DFT results

Q: What does PBEsol+U give for a 2D slab of CdMnCl₄?
A: The VBM depth below vacuum is 7.36 eV.

Task: estimate the DFT-PBE result for ordered Hf₀.₂₅Zr₀.₇₅Si in Pm (constrained to the HfTi₃Si₄ lattice).
Answer: calculated band gap 0.00 eV

Q: What does DFT-r2SCAN give for GeSi3 in P-4m2?
A: The calculated band gap is 0.56 eV.

Q: What does DFT-PBEsol give for HgBe₃S₂Se₂ in Pmm2?
A: The average volume per atom is 18.0 A^3/atom.